First-principles data

reactant complex of the gas-phase reaction Hf(N(CH3)2)3Cp + Si(NH2)4 → Hf(NHSi(NH2)3)(N(CH3)2)3 + CpH, singlet; second reactant: a molecular model of an amino group; surface modeled: silicon nitride by r2SCAN-D4//ωB97X-D3(BJ) (remark: not checked against measurements) -> enthalpy at 298 K with respect to the infinitely separated reactants -25.8 kJ mol⁻¹
pristine Ru(0001), reaction Hf(MeCp)2Me(OMe) → Hf(MeCp)2(OMe)* + Me* (Hf(MeCp)2Me(OMe) = methoxo(methyl)bis(methylcyclopentadienyl)hafnium) at a full inhibitor layer of 3-hexyne (bound by hexyne → C6H9* + ½ H2; 3.2 per nm²), less one molecule per cell,, supercell area 1.57 nm², p_gas = 10 Pa by transition-state theory on r2SCAN+rVV10 (remark: not checked against measurements; a product has no bond to the surface, and might desorb; an unconfirmed saddle; the product can fall back, so it assumes a further step that takes 1 s; with estimated vibrations) -> log10 of net reaction events per site per second at 150 °C, disregarding competing reactions -16.8, log10 of net reaction events per site per second at 250 °C, disregarding competing reactions -17.0, log10 of net reaction events per site per second at 350 °C, disregarding competing reactions -17.1
unsupported 8-cation-layer ZrO2 (110) slab cleaved from the monoclinic P21/c phase, after adsorption of 4 H2O per 39 Å² on each of the two surfaces by LDA on r2SCAN+rVV10 geometries (remark: not checked against measurements; some molecules are loosely bound and turn easily; sensitive to the arrangement of H) -> abs. face-to-face vacuum-level offset 0.00 eV
4H-SiC (P63mc) with B on 2.78% of the C sites (1.3×10²¹ cm⁻³), periodic array of neutral dopants, site beside 4 Si (quasi-cubic), at the undoped r2SCAN lattice, site symmetry 3m, no spin-orbit coupling by LAK on r2SCAN geometries (remark: not checked against measurements; another form is close in energy, and other methods may prefer it; its carriers are neither clearly free nor bound) -> total moment μ_tot per dopant 0.62 Bohr magnetons, μ(B) 0.11 Bohr magnetons, spin moment on the atoms adjacent to B 0.07 Bohr magnetons
a-InGaZnO (In:Ga:Zn = 1:1:2), O atom (bonded to 3 Ga; 3.35 Å from the defect) at an O vacancy holding one H (charge -1; as H on metal; the missing O was bonded to 1 In and 2 Zn; nearest metals Zn at 1.6 Å, Zn at 1.9 Å, In at 2.0 Å, Zn at 3.0 Å and Zn at 3.1 Å) by r²SCAN (remark: such values missed their lab check; a learned potential made the glass; it may ionize in a larger cell; metals trap two of the electrons, and in HSE06 such forms are almost never as stable as charge +1) -> ¹⁷O quadrupole coupling constant (C_Q) 5.35 MHz, asymmetry parameter η of the electric field gradient tensor 0.77
a-InGaZnO (In:Ga:Zn = 3:1:1), O atom (bonded to 3 In and 1 Ga at 1.88 to 2.47 Å), quenched structure 1, no defects by r2SCAN with semicore states (remark: such values missed their lab check; a learned potential made the glass) -> ¹⁷O quadrupole coupling constant (C_Q) 3.11 MHz
substitutional Ru impurity at a lattice site 2.3 Å beneath the (111) surface of Pd by rev-vdW-DF2 (remark: this method missed its lab check on pure metals; magnetic, but relaxed without spin) -> formation energy of substitutional Ru on the Pd site (referenced to the elemental solids) 0.45 eV, E_seg (vs. equivalent site 4.5 Å deep, negative when this site is preferred) -0.05 eV
CH2C(O)CC(C)O* + O* -> CHC(O)CC(C)O* + OH* on Mo (321) by rev-vdW-DF2 (remark: not checked against measurements) -> reaction energy relative to isolated adsorbed species, without coadsorbate interactions 0.20 eV
InGaZnO4 (amorphous, low density, 5.24 g/cm³), O atom (bonded to 1 In, 1 Ga and 1 Zn; 2.37 Å from the defect) at interstitial H (charge -1; as a hydroxyl; nearest metals Zn at 2.4 Å, Ga at 2.6 Å, In at 2.6 Å, In at 2.7 Å and Ga at 2.9 Å) by r²SCAN (remark: such values missed their lab check; a learned potential made the glass; metals trap two of the electrons, and in HSE06 such forms are almost never as stable as charge +1) -> ¹⁷O quadrupole coupling constant (C_Q) 4.95 MHz, asymmetry parameter η of the electric field gradient tensor 0.87
a-InGaZnO (In:Ga:Zn = 4:1:1), O atom (bonded to 2 In and 1 Ga; 2.81 Å from the defect) at an O vacancy (charge 0; the missing O was bonded to 2 In and 2 Ga; nearest metals Ga at 1.5 Å, Ga at 1.7 Å, In at 2.3 Å, In at 2.4 Å and Ga at 3.4 Å) by r²SCAN (remark: such values missed their lab check; a learned potential made the glass; the structure isn't a minimum in HSE06) -> ¹⁷O quadrupole coupling constant (C_Q) 4.17 MHz, asymmetry parameter η of the electric field gradient tensor 0.76
diamond cubic Si (Fd-3m), Al on Si's site next to S on Si's site, charge 0, spin 1/2, about Cs symmetry, nucleus: Si with 4 Si at 2.35 to 2.36 Å, 5.78 Å from the atom with the most spin by HSE (remark: the isotropic part lacks core polarization) -> smallest-magnitude principal value of the ²⁹Si hyperfine tensor -26.4 MHz, median-magnitude eigenvalue of A(²⁹Si) -26.7 MHz, largest-magnitude principal value of the ²⁹Si hyperfine tensor -30.8 MHz
single Ag atom on unsupported pristine single-layer graphene at 6% equibiaxial tensile strain, at the transition state for crossing the sheet by r2SCAN+rVV10 -> out-of-plane distance from the centre plane of the sheet 0.17 angstrom, Bader effective charge of Ag, positive for electron loss 0.61 e, Hirshfeld-partitioned spin magnetization on Ag 0.27 Bohr magnetons, total magnetic moment 1 Bohr magnetons, closest Ag–C distance 1.97 angstrom, E_def of the sheet 9.75 eV
zinc-blende SiGe, silicon-site rhodium, ordered-alloy cell, N↑ − N↓ equivalent to 1 μB with defect charge 0 and 0 μB with defect charge -1 by HISS + one-dimensional multiphonon theory with HSE06 coupling (remark: the same atoms are lower as another defect; from an extrapolated curve; depends on where the coupling is taken; such values missed their lab check badly, and real capture can be far faster) -> direct nonradiative multiphonon electron capture cross section at room temperature, initial charge state 0 5e-16 cm²
an isolated pair of neutral Ne and S atoms, lowest electronic state found, the interaction energy over the bare nuclei's repulsion by scalar-relativistic r2SCAN (remark: not checked against measurements) -> ratio of the interatomic potential to the unscreened nuclear Coulomb repulsion at 2.4 Å 0.000257, ratio of the interatomic potential to the unscreened nuclear Coulomb repulsion at 2.6 Å 0.000113, ratio of the interatomic potential to the unscreened nuclear Coulomb repulsion at 2.8 Å 4.13e-05
free-standing (110) slab of polar orthorhombic (Pca21) Hf0.5Zr0.5O2 with 8 cation layers, polarization along the c axis, alternating Hf/Zr layers, coverage of 4 H2O per 37 Å² on each surface by one-shot HSE06 on r2SCAN+rVV10 orbitals and geometries (remark: not checked against measurements; some molecules are loosely bound and turn easily; sensitive to the arrangement of H) -> change in ionization potential relative to the bare film (from the bulk VBM, averaged over both surfaces) 0.63 eV
an In vacancy with added 2 H near the interface of amorphous Al2O3 on amorphous In3GaZn2O8, 2.3 Å into the amorphous In3GaZn2O8 from interface 1 by HSE (remark: one site in one model; this method missed its lab check) -> isotropic O-17 hyperfine coupling constant of the atom with the largest spin density, charge state 0 -41.5 MHz
gas-phase reaction ScCl3 + H2O → ScCl2(OH) + HCl by transition-state theory on CCSD(T)//ωB97M-V (remark: not checked against measurements; the saddle lies below the separated products; the reactants first form a complex; a lower saddle may have been missed; the barrier from the reactants' complex may be much higher) -> log10 of the reaction frequency per molecule (s⁻¹) in 100 Pa of co-reactant at 200 °C 5.1, log10 of the reaction frequency per molecule (s⁻¹) in 100 Pa of co-reactant at 300 °C 5.5, log10 of the reaction frequency per molecule (s⁻¹) in 100 Pa of co-reactant at 400 °C 5.8
trigonal W2C (P-31m), neutral missing carbon atom, most favorable of the nonequivalent C sites, with pure C as the reference for the removed atom by r²SCAN (remark: not checked against measurements) -> defect formation enthalpy ΔH_f 0.09 eV
removal of one chlorine atom from an isolated GeCl(NH2) molecule to leave Ge(NH2) by CCSD(T)//ωB97X-D3(BJ) (remark: not checked against measurements) -> BDE at 0 K 4.14 eV
P42/nmc-phase ZrO2 whose cation sites are 12.5% Nd and whose O sites are 3.12% vacant, the vacancies compensating the dopant, zero stress, one Zr28Nd4O62 special quasirandom structure (SQS) by r2SCAN+rVV10 -> effective coordination number of Nd 7.7, average length of bonds to Nd 2.401 angstrom, effective coordination number of Zr 6.8, average length of bonds to Zr 2.160 angstrom, effective coordination number of O 3.5, average length of bonds to O 2.178 angstrom
polar orthorhombic (Pca21) Hf0.5Zr0.5O2 with Ce on 6.25% of the cation sites, (001) film at +2% biaxial strain, one quasi-random Hf15Zr15Ce2O64 cell, uniform polarization reversal through the tetragonal structure by GGA-PBEsol (remark: not checked against measurements; the tetragonal structure is no minimum here, so the path may pass by others) -> polarization switching barrier 52.0 meV per formula unit, E_reversed − E_initial (dopants fixed in place) 2.9 meV per formula unit, ½ΔP on switching, c-axis component 44.4 μC cm⁻²
CH2NH(a) → CH2(a) + NH(a) on the nickel (111) surface by RPBE//rev-vdW-DF2 -> barrier height from the adsorbed reactant to the transition state 0.88 eV, E_TS − E(gas-phase reactant) 0.47 eV
gaseous NbCl4(SMe)⁺, doublet, cation of: tetrachloro(methanethiolato)niobium by ωB97X-D3(BJ) -> most positive spin population of an individual chlorine atom from Hirshfeld analysis 0.02, Hirshfeld spin population on the methanethiolato ligand 0.94
initially bare anatase TiO2(101), after replacing 0.9 O per nm² by 2 Br each, reaction O(surface) + Br2(g) → 2 Br(surface) + 1/2 O2(g), 1.16 nm² cell by r2SCAN+rVV10 (remark: not checked against measurements) -> coverage-averaged reaction energy, 0 → this coverage 0.35 eV